1. IrIn<sub>2</sub>O<sub>6</sub> [Pnnm]: MACE-MPA-0 (machine-learned potential) B<sub>0</sub> 82 GPa
2. ordered Ge<sub>0.75</sub>Si<sub>0.25</sub>C [Cm], substitutional Sn on the C site (site 3 of 3), 1 of 16 replaced: HSE06 hybrid DFT (remark: doubtful: it includes the strain energy of another functional's geometry) substitutional energy 2.98 eV
3. (11-20) V<sub>4</sub>InC<sub>2</sub>As surface [P-6m2], t<sub>film</sub> = 7.6 Å: DFT (PBEsol) calculated energy gap 0.00 eV
4. Mo<sub>2</sub>Ga<sub>2</sub>C [P6<sub>3</sub>/mmc], substitutional Pd on the Mo site, 1 of 16 replaced: MACE-MPA-0 (machine-learned potential) substitutional energy 0.75 eV
5. RbCuCl3 [I4/mmm], (100) surface, 6.8 Å film: HISS valence band maximum below the vacuum level 7.24 eV
6. alpha-TiAu, substitutional Mo on the Au site, 1 of 16 replaced: HSE06 hybrid DFT substitutional energy 2.02 eV
7. Y<sub>4</sub>CNO<sub>2</sub> [I4/mmm], neutral N self-interstitial, 32 atoms/cell: SOGGA near-Fermi-level density of states (DOS, window half-width ≈ 0.4 eV) 0.215 states/eV per atom
8. WCoPt<sub>2</sub> [I4/mmm], substitutional Zr on the W site, 1 of 9 replaced: PET-OMat-S (machine-learned potential) substitutional energy -2.38 eV
9. Ta<sub>2</sub>Ir<sub>2</sub>AlSb [Fdd2], neutral Sb self-interstitial, 24-atom supercell, elemental reference states: optB88-vdW (remark: doubtful: it includes the strain energy of another functional's geometry) E<sub>form</sub> 4.47 eV
10. (11-20) Cd<sub>2</sub>Zn<sub>3</sub>STe<sub>4</sub> surface [R3m], t<sub>film</sub> = 6.5 Å: DFT (PBEsol) calculated smallest direct gap 1.703 eV
11. (001) Pt<sub>2</sub>Cu<sub>3</sub> surface [P4<sub>2</sub>/m], t<sub>film</sub> = 7.6 Å: r²SCAN+SOC E<sub>vac</sub> − E<sub>F</sub> 5.15 eV
12. Co2GeSi [R3]: r2SCAN meta-GGA unit-cell edge length a 6.327 Å, lattice constant c 15.57 Å